DFT results

formula  symmetry  theory  volume [Å³/atom]
Sc4In2O9  P-3c1  HSE  12
Hg4In5Se  R-3m  r²SCAN+rVV10  25
TaTeS  P3m1  r²SCAN+rVV10  23
LaY5Ag4  P4/mmm  r²SCAN  26